Formula; System; Theory; Remark; Dissociation energy at 0 K [eV]
gas-phase bond cleavage in BH(PH3)⁻ yielding B(PH3) + H⁻; -; ωB97M-V//ωB97X-D3(BJ); "not checked against measurements; a ground state's spin is unsure"; 3.52
the gas-phase dissociation TaO(NH2)3⁺ → TaO(NH2)2⁺ + NH2; -; ωB97M-V//ωB97X-D3(BJ); not checked against measurements; 2.57
gas-phase dissociation La(CF3)2⁻ (rearranged) → La(CF3) + CF3⁻; -; ωB97M-V//ωB97X-D3(BJ); "not checked against measurements; spin-contaminated"; 4.53
gas-phase dissociation C6F14⁻ (much stretched) → CF3CFCF2CF2CF2CF3⁻ + F; parent molecule: perfluorohexane; ωB97M-V//ωB97X-D3(BJ); not checked against measurements; 2.20
gas-phase bond cleavage in TaCl2⁻ yielding TaCl + Cl⁻; -; ωB97M-V//ωB97X-D3(BJ); "not checked against measurements; includes a large, rough spin-orbit shift; a ground state's spin is unsure"; 3.03
Ru(OH)2⁺ → OH⁺ + Ru(OH) (gas phase); -; ωB97M-V//ωB97X-D3(BJ); "not checked against measurements; a ground state's spin is unsure"; 8.17
gas-phase dissociation SiBr(NMe2)3⁻ → Si(NMe2)3 + Br⁻; -; ωB97M-V//ωB97X-D3(BJ); "not checked against measurements; the ion is at best metastable; a dipole-bound anion wouldn't show in this basis"; 0.47
OsCl4⁺ + O dissociation pathway of isolated OsOCl4⁺; -; ωB97M-V//ωB97X-D3(BJ); "not checked against measurements; far from the other functionals"; 3.11
gas-phase dissociation CF2=CH⁺ → CF2C⁺ + H; parent molecule: 2,2-difluorovinyl radical; ωB97M-V//ωB97X-D3(BJ); "not checked against measurements; a ground state's spin is unsure"; 4.87
gas-phase dissociation Ta(NtBu)(NEtMe)⁺ (rearranged) → Ta(NEtMe)⁺ (rearranged) + NtBu; -; ωB97M-V//ωB97X-D3(BJ); "not checked against measurements; a ground state's spin is unsure"; 6.50
gas-phase dissociation GeF4(PMe3)⁻ (in loosely held pieces) → GeF4⁻ + PMe3; -; ωB97M-V//ωB97X-D3(BJ); not checked against measurements; 0.35
the gas-phase dissociation MoO2HCl⁻ → MoO2H⁻ + Cl; -; ωB97M-V//ωB97X-D3(BJ); not checked against measurements; 4.68